We ran DFT-PBEsol on orthorhombic BiCuPdSeS (Cmc2_1, no. 36) and found that its density of states within about 0.2 eV of the Fermi level is 0.552 states/eV per atom.
When orthorhombic Co5Rh3 (Pmm2, no. 25) is calculated with DFT-PBEsol (remark: doubtful), the density of states within about 0.2 eV of the Fermi level is 1.291 states/eV per atom.
When PtCu3 (Pm-3m) is calculated with r2SCAN+SOC, the density of states within about 0.2 eV of the Fermi level is 0.464 states/eV per atom.
We ran MS-PBEl on trigonal TaCs2I6 (P-3m1, no. 164) (remark: doubtful: it relaxed to a cell whose proportions differ from the given one's by over 8%) and found that its density of states within about 0.2 eV of the Fermi level is 1.334 states/eV per atom.
We ran DFT-r2SCAN on TaCu2 (Fd-3m) (+1.6% biaxial strain in the (110) plane, other dimensions held) and found that its density of states within about 0.2 eV of the Fermi level is 1.816 states/eV per atom and its mean in-plane stress, positive in tension is 6.094 GPa.
When orthorhombic Al2Ga3Zr3 (Pmmm, no. 47) (ε_biax = +0.75% in the (100) plane) is calculated with r2SCAN-L, the density of states within about 0.2 eV of the Fermi level is 0.487 states/eV per atom, the energy relative to the unstrained cell is 0.571 meV/atom and the mean in-plane stress, positive in tension is 1.279 GPa.
When monoclinic MoOBr2 (C2/m, no. 12) (under an applied pressure of 6 GPa) is calculated with DFT-HSE06, the density of states within about 0.2 eV of the Fermi level is 0.174 states/eV per atom.
When tetragonal NiW4Ta5 (P4/mmm, no. 123) is calculated with N12, the density of states within about 0.2 eV of the Fermi level is 0.862 states/eV per atom.
When trigonal Mn2Au7 (P-31m, no. 162) is calculated with DFT-r2SCAN (remark: not the ground state), the density of states within about 0.2 eV of the Fermi level is 0.313 states/eV per atom, the spin polarisation near the Fermi level is -18.72 % and the largest spin moment on one atom is 4.345 μB.
When V2WFe2 (R-3m) is calculated with DFT (LDA), the density of states within about 0.2 eV of the Fermi level is 0.757 states/eV per atom, the spin polarisation near the Fermi level is 14.63 % and the largest spin moment on one atom is 1.678 μB.
When tetragonal AgHfSi2 (P4/nmm, no. 129) (in the HfCuSi2 lattice) is calculated with HISS (remark: doubtful: the k-mesh, or the interpolation on it, may be too coarse), the density of states within about 0.2 eV of the Fermi level is 0.336 states/eV per atom.
We ran rVV10 on tetragonal Rh2PuSi2 (I4/mmm, no. 139) (ε_biax = +3% in the (100) plane, all other strains zero) (remark: not the ground state) and found that its density of states within about 0.2 eV of the Fermi level is 1.162 states/eV per atom, its spin polarisation near the Fermi level is 62.71 % and its largest spin moment on one atom is 5.094 μB.
When tetragonal Zn4Co3Fe (P4/mmm, no. 123) (ε_biax = +3% in the (001) plane) is calculated with DFT-PBEsol, the density of states within about 0.2 eV of the Fermi level is 1.369 states/eV per atom, the spin polarisation near the Fermi level is -77.93 %, the largest spin moment on one atom is 2.375 μB, the energy relative to the unstrained cell is 4.954 meV/atom and the mean in-plane stress, positive in tension is 1.690 GPa.
When monoclinic ReRh3As4 (Pm, no. 6) is calculated with DFT-r2SCAN, the density of states within about 0.2 eV of the Fermi level is 0.509 states/eV per atom, the shear modulus (Hill average) is 68.17 GPa, the Young's modulus (Hill average) is 181.3 GPa, the Poisson's ratio (Hill average) is 0.330, the longitudinal speed of sound in a polycrystal is 5.053 km/s and the transverse speed of sound in a polycrystal is 2.545 km/s.
We ran DFT-PBEsol on CaPtGa6 (P4/mmm) and found that its density of states within about 0.2 eV of the Fermi level is 0.309 states/eV per atom.
When RuCo3Ni3 (R3m) is calculated with BEEF-vdW, the density of states within about 0.2 eV of the Fermi level is 1.387 states/eV per atom, the spin polarisation near the Fermi level is -54.34 % and the largest spin moment on one atom is 1.725 μB.
When orthorhombic Pb5Si4C (Imm2, no. 44) (in the Sn5Si4C lattice) is calculated with DFT-PBEsol, the density of states within about 0.2 eV of the Fermi level is 0.411 states/eV per atom.
When SrMoSe3 (Pm-3m) is calculated with AM05, the density of states within about 0.2 eV of the Fermi level is 0.701 states/eV per atom.
When monoclinic Pt4BSi (C2/m, no. 12) is calculated with r2SCAN-L, the density of states within about 0.2 eV of the Fermi level is 0.147 states/eV per atom.
When cubic Y6Mg2N (Fm-3m, no. 225) (ε_biax = -0.8% in the (001) plane) is calculated with PBEsol+D3(BJ), the density of states within about 0.2 eV of the Fermi level is 1.147 states/eV per atom, the energy relative to the unstrained cell is 1.071 meV/atom and the mean in-plane stress, positive in tension is -0.831 GPa.
We ran WC on rhombohedral WV4 (R-3m, no. 166) and found that its density of states within about 0.2 eV of the Fermi level is 1.441 states/eV per atom.
We ran DFT-PBEsol on orthorhombic PtRu4 (Immm, no. 71) and found that its density of states within about 0.2 eV of the Fermi level is 0.854 states/eV per atom.
When tetragonal ScGd2O2 (I4/mmm, no. 139) is calculated with MVS, the density of states within about 0.2 eV of the Fermi level is 0.567 states/eV per atom, the spin polarisation near the Fermi level is 42.75 % and the largest spin moment on one atom is 6.854 μB.
When NbW4Mo5 (P4/mmm) is calculated with SCAN+rVV10 (remark: doubtful), the density of states within about 0.2 eV of the Fermi level is 0.570 states/eV per atom.
When tetragonal TaSr2O4 (I4/mmm, no. 139) is calculated with DFT-HSE06, the density of states within about 0.2 eV of the Fermi level is 0.254 states/eV per atom.
When tetragonal RhIrGe4 (P4/mmm, no. 123) is calculated with rMGGAC, the density of states within about 0.2 eV of the Fermi level is 0.359 states/eV per atom.
When tetragonal SnCo2Ni5 (I4/mmm, no. 139) is calculated with vdW-DF-cx, the density of states within about 0.2 eV of the Fermi level is 1.037 states/eV per atom, the spin polarisation near the Fermi level is -51.04 % and the largest spin moment on one atom is 1.620 μB.
We ran DFT-r2SCAN on orthorhombic AgCoRuV (Pmmm, no. 47) (remark: doubtful) and found that its density of states within about 0.2 eV of the Fermi level is 0.577 states/eV per atom, its mean Fermi velocity is 3.528 10⁵ m/s, its spin polarisation near the Fermi level is -81.57 %, its shear modulus (Hill average) is 82.62 GPa, its Young's modulus (Hill average) is 212.9 GPa and its largest spin moment on one atom is 1.880 μB.
We ran optPBE-vdW on hexagonal ordered TaRhGa0.5Al0.5 (P-6m2, no. 187) and found that its density of states within about 0.2 eV of the Fermi level is 0.555 states/eV per atom.
When trigonal Pt2HfSe5Te (P3m1, no. 156) (ε_biax = -1.5% in the (0001) plane) is calculated with rev-vdW-DF2, the density of states within about 0.2 eV of the Fermi level is 0.129 states/eV per atom.
We ran DFT-PBEsol on Ag5Li3 (P4/mmm) (at 12 GPa) and found that its density of states within about 0.2 eV of the Fermi level is 0.314 states/eV per atom.
When tetragonal CuMn4V5 (P4/mmm, no. 123) is calculated with AM05, the density of states within about 0.2 eV of the Fermi level is 0.578 states/eV per atom.